Computed values

Q: What does harmonic transition-state theory on r²SCAN+rVV10//rev-vdW-DF2 give for the reaction PtCl2(CO)2* → PtCl2(CO)* + CO* on Si-terminated PtSi(011) (axes b < a < c) precovered with 15.8 Si per nm² (1.58 nm² cell) (remark: the same calculation in rev-vdW-DF2 missed its lab check on clean surfaces' barriers; the search may have missed a lower arrangement of the layer; only an estimate, as no saddle converged; may be too fast, as any rise to the separated fragments isn't counted)?
A: The log10 of the reaction probability per collision from the gas (300 °C) is 0.0.

Q: What does r²SCAN ΔSCF on r²SCAN+rVV10 geometries give for an O atom (bonded to H and C, and to Al of the surface; donating 2 H bonds to O) of intact adsorbed acetylacetone (enol) on bare (1-102) surface of α-Al2O3 (coverage 0.82 per nm²) (remark: at best metastable, as a reacted form is lower)?
A: The core-level O 1s binding energy (from the vacuum level of the adsorbate-free surface, calibrated to one measured line) is 539.96 eV, the core-level O 1s binding-energy shift (relative to the substrate's own line) is 3.95 eV, the initial-state part of the O 1s shift (relative to the substrate's own line) is 3.52 eV and the final-state (screening) part of the O 1s shift (relative to the substrate's own line) is 0.43 eV.

Q: What does HSE06 give for free-standing 2H-MoS2 ML with Sn at one Mo site and an H atom adsorbed beside it (remark: such sites, shapes and spins missed their lab check)?
A: The distance from the Sn atom to its nearest neighbour, S (charge 0) is 2.42 Å, the Bader charge of the Sn atom (charge 0) is 1.55 e, the distance from the H atom to its nearest neighbour, S (charge 0) is 1.35 Å, the height of the H atom above the sheet's outer atomic plane (charge 0) is 1.15 Å, the Bader charge of the H atom (charge 0) is 0.03 e and the net spin moment (charge -1) is 0.0 μB.

Task: estimate the r2SCAN result for an extra N atom in amorphous MoN (in one cell, at the most stable site, with nearby atoms Mo 2.08, Mo 2.10, Mo 2.10, Mo 2.19, Mo 2.26, Mo 2.34 Å away) (remark: a learned potential made the glass).
Answer: vibrational frequency of N in the fixed host (lowest of three modes) 399 cm⁻¹, vibrational frequency of N in the fixed host (middle of three modes) 469 cm⁻¹ and vibrational frequency of N in the fixed host (highest of three modes) 640 cm⁻¹